- monoclinic In2Te3 (Cc): G0W0@r2SCAN (with r2SCAN's spin-orbit coupling added) smallest direct bandgap in single-shot GW (G₀W₀) with spin–orbit effects 1.34 eV, theoretical difference between the direct and fundamental band gaps (G0W0+SOC) 0.00 eV
- monoclinic SnMoO4 (C2): DFT-HSE06 theoretical energy gap 3.44 eV